Computed values

## Y4MgRh5 (space group P4/mmm)
r2SCAN results
perceptual lightness L*: 75
CIELAB a*: 2
b*: 18
chroma C*: 18

## YNiP2 (space group I-4m2, No. 119)
r2SCAN results
perceptual lightness L*: 72
CIELAB a*: -1
b*: 4
chroma C*: 4

## URh2Si2 (space group I4/mmm, No. 139)
r2SCAN results
perceptual lightness L*: 78
CIELAB a*: 0.00
b*: 7
chroma C*: 7

## Ca3ZnAl3Ge2 (space group P-62m, No. 189)
r2SCAN results
perceptual lightness L*: 81
CIELAB a*: 1
b*: 1
chroma C*: 1

## Sr2IrAu3Sn4 (space group P-4m2)
r2SCAN results
perceptual lightness L*: 78
CIELAB a*: 2
b*: 10
chroma C*: 10

## SrAu2Ga3 (space group C2/m, No. 12)
r2SCAN results
perceptual lightness L*: 84
CIELAB a*: 0.00
b*: 5
chroma C*: 5

## Y2ScZrO (space group P4/mmm)
r2SCAN results
perceptual lightness L*: 80
CIELAB a*: 1
b*: 2
chroma C*: 2

## BaAgAl (space group C2/m)
r2SCAN results
perceptual lightness L*: 76
CIELAB a*: 1
b*: -1
chroma C*: 2

## TmFe4B (space group P6/mmm)
r2SCAN results
perceptual lightness L*: 80
CIELAB a*: 1
b*: 3
chroma C*: 3

## Ta2Nb3Mo4 (space group P-3m1, No. 164)
r2SCAN results
perceptual lightness L*: 81
CIELAB a*: 1
b*: 1
chroma C*: 1

## V4GaC2P (space group P-6m2, No. 187)
r2SCAN results
perceptual lightness L*: 78
CIELAB a*: -4
b*: 6
chroma C*: 7

## Mg3Au2Zn2P4 (space group P-3m1, No. 164)
r2SCAN results
perceptual lightness L*: 70
CIELAB a*: 0.00
b*: -3
chroma C*: 3